Calculated properties

| Formula | System | Theory | Result |
|---|---|---|---|
| gas-phase protolysis InCp + HI → InI + CpH | - | ωB97X-D3(BJ) | In-C distance (reacting bond in the first reactant) 2.59 Å; In-C Mayer bond order (reacting bond in the first reactant) 1.35; Hirshfeld charge on the In in the first reactant 0.23 e; H-I distance (reacting bond in the second reactant) 1.61 Å; H-I Mayer bond order (reacting bond in the second reactant) 0.99 |
| reactant-complex minimum on the gas-phase potential energy surface for the protolysis In(CH3)3 + CH3C(O)OH → In(CH3C(O)O)(CH3)2 + CH4 | singlet | ωB97X-D3(BJ) | In-C distance (bond that the reaction breaks) 2.20 Å; In-C Mayer bond order (bond that the reaction breaks) 0.90; H-O distance (bond that the reaction breaks) 0.98 Å; H-O Mayer bond order (bond that the reaction breaks) 0.91; In-O distance (bond that the reaction forms) 2.39 Å; In-O Mayer bond order (bond that the reaction forms) 0.20 |